Calculated properties

Formula & System & Theory & Remark & Infrared intensity (per cell, summed over both in-plane directions) [km/mol] \\
\hline
α-cristobalite SiO2(101) with 4.9 single silanols per nm² & band of the rock of CH3 bonded to Si (mixed with the antisymmetric Si-C stretch of CH3 bonded to Si; the 2nd highest in wavenumber of 3 such; 2 modes per cell) at the reacting site before the step O-SiMe3* + WF6 → O-WF5* + SiMe3F (earlier: SiMe3(NMe2) binds at O-H and loses NMe2 as HNMe2), 1.6 nm² cell & PBEsol & not checked against measurements; rough, from few k-points & 74 \\